formula	space group	case	method	remark	result	experiment
Na2Te	Pnma	(010) surface, 9.6 Å film	WC	-	computed band gap 1.68 eV	-
ordered AgAl$_{0.5}$Ga$_{0.5}$AsI (100) surface	C2, no. 5	9.2 Å film	SevenNet-l3i5 (machine-learned potential)	-	surface energy 0.34 J/m²	-
dhcp Al (10$\bar{1}$0) surface	-	4.9 Å film	DFT (PBE)	doubtful	density of states within about 0.2 eV of the Fermi level 0.454 states/eV per atom	-
zinc-blende InP (110) surface	-	12.5 Å film	PBEsol+D3(BJ)	-	electron affinity 4.12 eV	electron affinity = 4.38 eV (single crystal, (110) face, photoelectric threshold minus gap)
Al2 Cu1	P2/m, no. 10	indium incorporated on the aluminum sublattice (In$_{Al}$) (next to 8 Al and 4 Cu), 1 in 24	DFT (PBE)	doubtful: it includes the strain energy of another functional's geometry	substitution energy 1.15 eV	-
CdSb-type ZnAs (010) surface	-	11.0 Å film	SCAN	doubtful: it includes the strain energy of another functional's geometry	surface energy 0.57 J/m²	-
MoSeS	P-3m1	N substituting for S (site 2 of 2), 1 in 12	rev-vdW-DF2	doubtful	net spin moment of the cell 0.166 μB; largest spin moment on one atom 0.031 μB	-
Ni2 Pt1	P$\bar{3}$m1, no. 164	-	DFT (PBE)	-	computed band gap 0.00 eV	-
AlGa5As6	Cm	(010) surface, 18.3 Å film	DFT (PBE)	-	surface energy 0.57 J/m²	-
O2 Si1	P6$_3$22, no. 182	antimony incorporated on the silicon sublattice (Sb$_{Si}$), 25% Sb	rVV10	-	computed widest gap near the Fermi level 2.877 eV; computed gap between filled and empty levels 0.000 eV	undoped O2 Si1 (quartz, P3121): band gap = 9.0 eV (approximate)
ordered Sr$_3$Al$_{0.5}$Ga$_{0.5}$N$_3$	P$\bar{6}$, no. 174	silicon incorporated on the nitrogen sublattice (Si$_{N}$) (next to 1 Ga), 1 in 12	r²SCAN+D3(BJ)-ATM	-	computed gap between filled and empty levels 0.000 eV	-
diamond cubic Si	Fd-3m	-	DFT (PBE)	-	lattice constant a 5.477 Å	a = 5.43 Å (face-centred cubic)
SnGe4STe4	P1	-	DFT-LDA	-	computed widest gap near the Fermi level 0.609 eV; computed gap between filled and empty levels 0.609 eV	-
Pt3ZnS5O	Amm2	-	DFT (PBE)	-	density of states within about 0.4 eV of the Fermi level 0.237 states/eV per atom	-
PtInAl	F-43m	neutral Al-on-Pt antisite, 24-atom cell, from the pure elements	MACE-MPA-0 (machine-learned potential)	-	formation energy 1.95 eV	-
Ga2 Ni3 Sb2 (001) surface	C2/m, no. 12	10.3 Å film	DFT (PBE)	-	surface energy 0.57 J/m²	-